First-principles data

Si (space group Fd-3m), Sb on Si's site at the 30° Shockley partial, Burgers vector 1/6⟨112⟩, line along ⟨110⟩, glide plane (111), core structure: glide set, with its core atoms paired along the line, one defect per 15.4 Å of line by r2SCAN (remark: this method missed its lab check) -> defect–dislocation binding energy for q = +1, positive for attraction 0.22 eV
W (space group Im-3m, cubic), Cl interstitial at the 1/2⟨111⟩ screw dislocation, b = 1/2⟨111⟩, ξ ∥ ⟨111⟩, defect repeated periodically every 8.2 Å along the line by PBEsol (remark: the same calculation in r2SCAN missed its lab check) -> segregation energy to the dislocation, sign chosen so that positive means attraction 4.12 eV
GaN (space group P6_3mc, hexagonal), interstitial F atom at an edge-type threading dislocation (a-type), Burgers vector 1/3⟨11-20⟩, line along [0001], glide plane (1-100), core structure: 5/7 ring, one defect per 10.4 Å of line by r2SCAN (remark: this method missed its lab check in Si) -> binding energy to the dislocation, positive if they attract, Fermi level 51% of the way up the gap, charge +1 at the core and -1 in the bulk 3.96 eV, defect–dislocation binding energy for q = +1, positive for attraction 6.15 eV, defect–dislocation binding energy for q = 0, positive for attraction 4.64 eV, defect–dislocation binding energy for q = -1, positive for attraction 2.68 eV
SiC (space group P6_3mc, hexagonal), Ga substituting for Si at the 30° Si-core basal Shockley partial, 4H polytype, Burgers vector 1/3⟨1-100⟩, line along ⟨11-20⟩, glide plane (0001), core structure: glide set, with its core atoms paired along the line, one defect per 12.3 Å of line by dielectric-dependent r²SCAN hybrid on r²SCAN geometries (remark: the same calculation in r2SCAN missed its lab check in Si) -> defect–dislocation binding energy for q = -1, positive for attraction 0.32 eV
Rh (space group Fm-3m), Ir on Rh's site at the 1/2⟨110⟩ 60° dislocation, Burgers vector 1/2⟨110⟩, line along ⟨110⟩, glide plane (111), one defect per 8.0 Å of line by r²SCAN on PBEsol geometries (remark: this method missed its lab check in other metals) -> segregation energy to the dislocation, sign chosen so that positive means attraction 0.02 eV
GaAs (space group F-43m, cubic), Ga-site As in the core of the 30° Ga-core Shockley partial, Burgers vector 1/6⟨112⟩, line along ⟨110⟩, glide plane (111), core structure: glide set, with its core atoms paired along the line, one defect per 16.0 Å of line by dielectric-dependent r²SCAN hybrid on r²SCAN geometries (remark: the same calculation in r2SCAN missed its lab check in Si; includes the potential of a charged line, which depends on the cell) -> binding energy to the dislocation (positive = attractive) for a mid-gap Fermi level, charge state +2 at the core and +1 in the bulk 1.44 eV